First-principles data

r2SCAN+rVV10 run on Nb₃Rh₇ [Cmmm] finished: calculated E_gap = 0.00 eV
DFT (r2SCAN) run on YZr₃N₄ [Cmmm] finished: magnetic moment = 0.00 μ_B/atom